MACE-MPA-0 (machine-learned potential) predicts that HfMoCN in No. 160 has an energy of formation of -0.82 eV/atom. r²SCAN predicts that Cu4Al3 in No. 12 (+2% equibiaxial strain in (001), other strain components zero) has a mean distance to the nearest neighbour of 2.576 Å, a shortest distance from Cu to its first shell of neighbours of 2.545 Å and a longest distance from Cu to its first shell of neighbours of 2.793 Å. PBE+U predicts that LiCr2F7 in No. 15 has an energy of formation of -3.08 eV/atom. PET-OMat-S+D3(BJ) (machine-learned potential) predicts that InGa5Al2P8 in Cm has a shear modulus (Hill average) of 44.93 GPa, a Young's modulus (Hill average) of 113.6 GPa, a Poisson's ratio (Hill average) of 0.265, a Vickers hardness (empirical estimate) of 6.784 GPa, a longitudinal speed of sound in a polycrystal of 6.070 km/s and a transverse speed of sound in a polycrystal of 3.434 km/s.